When orthorhombic Ag2GeSeS2 (Cmc2_1) is calculated with TASK, the computed Eg,dir^TASK − Eg,fund^TASK is 0.05 eV.